Simulation summary

Hf4NbC5 in R-3m, rhombohedral, phosphorus dopant on a carbon site (site 3 of 3), site fraction 1/20 by HSE06 → density of states within about 0.4 eV of the Fermi energy 0.168 states/eV per atom